Calculated properties

When iron monoboride (FeB) (Cmcm) is calculated with DFT (PBE), the net spin moment is 0.59 Bohr magnetons per atom. Experiment gives FeB (Pnma) a saturation moment per atom of 0.56 μB (extrapolated to 0 K). We ran DFT (PBE) on the (10-10) face of cobalt aluminide (CoAl) (R-3m) (t_film = 6.2 Å) and found that its net spin moment is 0.35 Bohr magnetons per atom. We ran DFT (PBE) on TiVO4 (I-4m2) and found that its net spin moment is 0.16 Bohr magnetons per atom. We ran r2SCAN+rVV10 on a 2D sheet of 1T-chromium ditelluride (P-3m1) (3-layer slab) and found that its net spin moment is 0.86 Bohr magnetons per atom. When Mn2CoCuSb2 (P-4m2) is calculated with DFT (PBE), the net spin moment is 1.33 Bohr magnetons per atom. We ran DFT (PBE) on a slab cut parallel to the (110) plane of titanium dioxide (TiO2) (~10 Å thick, outermost O replaced by S) and found that its net spin moment is 0.02 Bohr magnetons per atom. We ran DFT (PBEsol) on the (110) surface of CoCuAl (F-43m) (9.8 Å film) and found that its net spin moment is 0.30 Bohr magnetons per atom. When the B20 manganese monosilicide (001) surface (P213) (t_film = 6.7 Å) is calculated with DFT (PBEsol), the net spin moment is 0.85 Bohr magnetons per atom. When a 2D sheet of H2MnO2 is calculated with LDA+U, the net spin moment is 1.00 Bohr magnetons per atom. We ran DFT (PBE) on the D019 WCo3 (0001) surface (t_film = 6.1 Å) and found that its net spin moment is 0.41 Bohr magnetons per atom. We ran DFT (PBEsol) on the rutile vanadium dioxide (100) surface (t_film = 13.7 Å) and found that its net spin moment is 0.34 Bohr magnetons per atom. When Fe2Co3MnNi2 (Pmmm) is calculated with DFT (PBEsol), the net spin moment is 1.71 Bohr magnetons per atom. When the Pt2Ni (0001) surface (P-3m1) (t_film = 6.5 Å) is calculated with DFT-LDA, the net spin moment is 0.50 Bohr magnetons per atom. When a (11-20) film of TiN (about 7 Å thick, with Cr for the outermost Ti) is calculated with DFT (PBEsol), the net spin moment is 0.37 Bohr magnetons per atom. We ran MS2 on the B31 manganese phosphide (001) surface (t_film = 8.8 Å) and found that its net spin moment is 0.93 Bohr magnetons per atom. We ran DFT (PBEsol) on the CoNiCu (010) surface (Imm2) (t_film = 5.4 Å) and found that its net spin moment is 0.82 Bohr magnetons per atom. We ran DFT (PBEsol) on the Ti3Cr2N5 (100) surface (C2/m) (t_film = 8.5 Å) and found that its net spin moment is 0.27 Bohr magnetons per atom. We ran DFT (PBE) on a slab cut parallel to the (100) plane of CoAl6 (~9 Å slab cut parallel to {310} of the cubic parent structure, with Fe occupying the outermost Al sites) and found that its net spin moment is 0.19 Bohr magnetons per atom. When the CoPd2Ni (110) surface (Pmmm) (t_film = 4.3 Å) is calculated with r2SCAN meta-GGA, the net spin moment is 0.87 Bohr magnetons per atom. When FeAl2F9 (P-3m1) is calculated with HSE03, the net spin moment is 0.42 Bohr magnetons per atom. We ran DFT (PBEsol) on Mn2Fe3Pt3Ni4 (Pm) and found that its net spin moment is 1.43 Bohr magnetons per atom. We ran RPBE on a (001) film of Pt2Ni3Cu (about 12 Å thick ({101} on the underlying tetragonal axes), with Ir for the outermost Ni) and found that its net spin moment is 0.27 Bohr magnetons per atom. We ran PBE+D3(BJ) on a sheet of Hf2VS4Se2 (Cm) (1 layer) and found that its net spin moment is 0.12 Bohr magnetons per atom. When L11 CoPt (R-3m) is calculated with DFT-LDA, the net spin moment is 1.03 Bohr magnetons per atom. Experiment gives CoPt (L1_0, P4/mmm) a saturation moment per atom of 0.95 μB (sample only partially ordered, neutron diffraction).